DFT results

| crystal | space group | method | result |
|---|---|---|---|
| As3 Nb1 O8 | Pc, no. 7 | DFT-HSE06 | theoretical smallest direct gap 3.71 eV; theoretical band gap with SOC 3.33 eV |
| Al1 N1 O1 Zn1 | Pca2₁, no. 29 | the Bethe-Salpeter equation for an X-ray absorption spectrum (on r2SCAN's bands) | Bethe–Salpeter N 1s photoabsorption cross section at the lowest-energy peak 1.84 Mb |